DFT results

Q: What does r²SCAN give for CrSnO₄(010) surface (Cmmm, #65) (O-terminated, with CrSnO₂ beneath)?
A: The average surface stress (fxx + fyy)/2 (positive in tension) is 1.9 N/m.

Task: estimate the r2SCAN with HSE06 band edges result for La-site Zr in Ba₂LaSbO₆ (R-3, #148) (in the growth that favours it most) (remark: further charges may be stable).
Answer: defect formation energy at mid-gap 0.23 eV

Q: What does r2SCAN+rVV10 with HSE06 band edges give for H at an interstitial site in ordered MgTe₀.₅S₀.₅ (P3m1, #156) (in the growth that favours it most)?
A: The formation energy E_f of the defect with charge +1 for a Fermi level at the top of the valence band is 0.77 eV and the formation energy E_f of the defect with charge -1 for a Fermi level at the top of the valence band is 3.06 eV.

Q: What does DD-RSH-CAM give for an O self-interstitial in K₃(SeO₄)F (I4/mcm, #140)?
A: The transition level ε(2−/−) measured from the VBM is 7.23 eV and the transition level ε(2−/−) measured down from the CBM is 2.37 eV.

Q: What does r²SCAN give for Cu at infinite dilution in Ca₄Ni₃C₅ (C2/m, #12) (remark: it replaces Ni; with a chemical potential of -0.28 eV for the replaced atom)?
A: The heat of solution with respect to the pure elemental solute is 0.20 eV.

Q: What does r2SCAN with HSE06 band edges give for interstitial H in PdF4 (Fdd2) (in equilibrium with the phases into which the crystal would decompose)?
A: The defect formation energy at mid-gap is 0.46 eV.

Task: estimate the r2SCAN with HSE06 band edges result for a Mo-on-Dy antisite defect in DyMoO₄Cl (C2/m, #12).
Answer: ZPL (e⁻ capture at q = +1) 2.08 eV, E_rel (e⁻ capture at q = +1) 0.74 eV, mean phonon energy of the q → q − 1 electron-capture transition with q = +1 65 meV, lower-bound estimate of the Huang–Rhys parameter S for electron trapping in charge state +1 11.4, classical barrier for nonradiative electron capture in the +1 charge state 0.61 eV and vertical emission energy for radiative electron capture by the +1 state 1.34 eV

Task: estimate the r²SCAN result for a disordered solid solution of (YₓLa₁₋ₓ)₂O₃ (x = 0.104) (Ia-3, #206).
Answer: ΔH_mix 9.1 meV atom⁻¹, interaction parameter Ω 0.245 eV per shared site, mass density 5.81 g/cm³ and excess volume relative to Vegard's law 0.0 %

Task: estimate the HSE06 result for Al-site Si in Al₄TiO₈ (C2/m, #12) (site 4i at 0.46 0 0.29) (remark: further charges may be stable).
Answer: transition level ε(0/+) measured from the VBM 3.53 eV and transition level ε(0/+) measured down from the CBM 0.64 eV

Task: estimate the HSE06 result for a missing Sb atom in SbS₂ (C2/m, #12) (site 4i at 0.12 0 0.41).
Answer: transition level ε(−/+) measured from the VBM 0.67 eV and transition level ε(−/+) measured down from the CBM 1.05 eV

Q: What does r2SCAN+rVV10 with HSE06 band edges give for Se-site F in Na₃SiSe₄ (P2₁/c, #14) (site 4e at 0.34 0.23 0.44, in the growth that favours it most) (remark: further charges may be stable)?
A: The formation energy E_f of the defect with charge +1 for a Fermi level at the top of the valence band is -0.07 eV.

Q: What does PBE0 give for Al-site Sn in wurtzite AlN?
A: The metastable transition level ε(0/+) measured from the VBM is 5.09 eV and the metastable transition level ε(−/0) measured from the VBM is 4.72 eV.

Task: estimate the r²SCAN result for Co at infinite dilution in Hf₆CO (P-31c, #163) (remark: it replaces O).
Answer: ΔH_soln (at solute saturation) 2.08 eV and ΔV on adding the solute 11.1 Å³ per solute atom

Q: What does HSE06 give for interstitial H in Li4TaNb3O12 (R3)?
A: The E_ZPL (hole capture, initial charge 0) is 4.27 eV, the relaxation energy for hole capture in charge state 0 is 0.50 eV, the mean energy of the phonons coupled to hole capture by a centre of charge 0 is 65 meV, the lower bound on the Huang–Rhys factor S for hole capture in charge state 0 is 7.7, the classical hole capture barrier (q = 0) is 7.18 eV and the peak photon energy emitted if hole capture by the 0 charge state is radiative is 3.78 eV.

Q: What does r²SCAN give for the (001) surface of IrGe2 (C2/m) (ending in Ge over Ir)?
A: The average surface stress (fxx + fyy)/2 (positive in tension) is 2.4 N/m.

Task: estimate the HSE06 result for Sc on Hf's site in Ca2Al2Hf2O9 (Pbcn).
Answer: transition level ε(−/0) measured from the VBM 0.93 eV and transition level ε(−/0) measured down from the CBM 5.91 eV

Task: estimate the HSE06 result for the (110) surface plane of fluor-topaz (Al₂SiO₄F₂) (terminated by half a layer of O, with Al, O, O, SiF₂, AlO, AlO, SiF₂, O, O, Al, 2 O and Al beneath, from the bulk band edges).
Answer: ionization potential (IP) 9.0 eV

Task: estimate the HSE06 result for the (100) surface of PbAl2O4 (Ama2) (ending in half a plane of PbO over AlO, from the bulk band edges).
Answer: conduction band minimum below the vacuum level 2.3 eV

Task: estimate the r²SCAN result for the (100) surface plane of westerveldite (FeAs) (As-terminated, with As beneath and, on the other side, terminated by 2 Fe, with As beneath).
Answer: mean specific surface energy 1.66 J/m^2 and average isotropic surface stress (positive = tensile) 1.2 N/m

Q: What does HSE06 give for HgCd₂SeS₂(110) surface (Cmc2₁, #36) (HgCdSeS-terminated, with Cd₂S₂ beneath, from the bulk band edges)?
A: The conduction band minimum below the vacuum level is 4.9 eV.

Task: estimate the HSE06 result for a random alloy of CuGaTe1.792Se0.208 (I-42d).
Answer: bandgap calculated with spin–orbit coupling (SOC) 1.15 eV, theoretical bowing parameter b of the energy gap 0.96 eV and optical bowing coefficient including spin–orbit interaction 0.88 eV

Task: estimate the DD-RSH-CAM result for Si-site Ga in FeSi-type RuSi.
Answer: transition level ε(−/0) measured from the VBM 0.01 eV and transition level ε(−/0) measured down from the CBM 0.49 eV

Q: What does r²SCAN give for the (001) surface of ScSi (Pnma) (ending in Sc over Si)?
A: The vacuum work function is 3.6 eV.

Q: What does r²SCAN give for the (10-2) surface of In2O(PO4) (P-1) (ending in O over O and O)?
A: The Δz of surface O (positive away from the slab center) is -0.32 Å.

Task: estimate the r²SCAN result for NaCl-type ZrAs.
Answer: nearest-neighbour Zr–As distance 2.73 Å

Task: estimate the r²SCAN result for a disordered solid solution of Cu₂HgSiSe₂.₅S₁.₅ (Pmn2₁, #31).
Answer: average nearest-neighbor distance d(Cu–Se) 2.42 Å, average nearest-neighbor distance d(Cu–S) 2.29 Å, average nearest-neighbor distance d(Hg–Se) 2.67 Å, average nearest-neighbor distance d(Hg–S) 2.62 Å, average nearest-neighbor distance d(Si–Se) 2.30 Å and average nearest-neighbor distance d(Si–S) 2.16 Å

Task: estimate the HSE06 result for In-site vanadium in AgIn₂SbTe₂ (Cmc2₁, #36).
Answer: transition level ε(−/0) measured from the VBM 0.38 eV and transition level ε(−/0) measured down from the CBM 0.09 eV

Q: What does HSE06 give for C on N's site in Al11O15N (P1)?
A: The transition level ε(−/0) measured from the VBM is 3.07 eV and the transition level ε(−/0) measured down from the CBM is 2.89 eV.

Q: What does r²SCAN give for a neutral missing Pt atom in Zr₄Pt₂N (Fd-3m, #227) (Pt-rich)?
A: The formation enthalpy is 3.6 eV.

Q: What does r²SCAN give for Ca₂Al(SO₄)₂ClF₂·4H₂O(101) surface (I4/m, #87) (terminated by half a layer of Cl, with H beneath, from the bulk band edges)?
A: The ionization potential (IP) is 7.8 eV.

Q: What does r2SCAN with HSE06 band edges give for interstitial O in CaMgP2O7 (P-1) (in the growth that favours it most)?
A: The formation energy E_f of the defect with charge +2 for a Fermi level at the top of the valence band is 1.60 eV, the formation energy E_f of the defect with charge +1 for a Fermi level at the top of the valence band is 2.29 eV, the formation energy E_f of the defect with charge 0 for a Fermi level at the top of the valence band is 3.21 eV, the formation energy E_f of the defect with charge -1 for a Fermi level at the top of the valence band is 5.92 eV and the formation energy E_f of the defect with charge -2 for a Fermi level at the top of the valence band is 8.96 eV.

Q: What does r2SCAN with HSE06 band edges give for a missing O atom in ZnGaAlO₄ (Imma, #74) (site 8i at 0.23 0.25 0.02) (remark: further charges may be stable)?
A: The emission bandwidth at 300 K for hole capture by a center of charge +1 is 0.67 eV.